Calculated properties

## InGa2N3 [I-4m2], +1% biaxial strain in the (001) plane
HSE06@PBE results
theoretical smallest valence-to-conduction band gap at the same k-point: 1.770 eV

## TaTi3Si4 [Pmmm], at 1.5 GPa
DFT-PBEsol results
DOS within ~0.2 eV of EF: 0.568 states/eV per atom

## CuAu-ordered In0.5Ga0.5Sb
SevenNet-l3i5 (machine-learned potential) results
mean atomic volume: 33.1 A^3/atom

## rhombohedral Au2Bi2PNCl2 [R3m], at 3 GPa
vdW-DF-C09 results
mean atomic volume: 21.8 A^3/atom